Calculated properties

According to DFT (r2SCAN), an O atom (bonded to 2 In and 2 Zn; 3.04 Å from the defect) at an O vacancy holding one H (charge +1; as H on metal; the missing O was bonded to 1 In and 2 Ga; nearest metals Ga at 1.9 Å, Ga at 2.1 Å, In at 2.3 Å, Zn at 2.8 Å and Zn at 3.1 Å) in am-InGaZnO4 (remark: not checked against measurements; a learned potential made the glass; includes a lasting rearrangement of the glass; without the cell's charged background, about 0.2 eV higher per unit of positive charge; with the core hole its sign may differ) has a ΔEB(O 1s, initial state) with respect to the pristine-film O average of -0.02 eV and an O 1s binding energy shift in the initial-state approximation, relative to the same atom without the defect of -0.10 eV.